First-principles data

1. free-standing (010) slab of antipolar orthorhombic (Pbca) HfO2 with 5 cation layers, indexing cell: 10.0 × 5.2 × 5.0 Å, adsorbates: none: r2SCAN+rVV10 (remark: not checked against measurements) ⟨d_M–O⟩ for surface μ_2-O 1.95 Å, average Bader charge of 2-fold coordinated surface O -1.21 e, ⟨d_M–O⟩ for surface μ_3-O 2.08 Å, average Bader charge of 3-fold coordinated surface O -1.32 e, ⟨d_M–O⟩ for surface μ_4-O 2.25 Å, average Bader charge of 4-fold coordinated surface O -1.38 e
2. slab model of the orthorhombic Pca21 ZrO2 (011) surface (free-standing, 3 cation layers), polar along c, both faces bare and identified by their as-cleaved polarity: r2SCAN+rVV10 (remark: not checked against measurements; the film left that phase as it relaxed, and what it became depends on the search) mean cation–O bond length for 2-coordinate O on the negatively polarized surface 1.98 Å, ⟨q_Bader⟩ of O bound to 2 cations at the P− face -1.22 e, mean cation–O bond length for 3-coordinate O on the negatively polarized surface 2.12 Å, ⟨q_Bader⟩ of O bound to 3 cations at the P− face -1.35 e